Task: estimate the r2SCAN+rVV10 result for ordered Sr0.5Ca0.5Te (P4/mmm, tetragonal) (remark: without LO-TO splitting).
Answer: highest zone-center phonon 149 cm⁻¹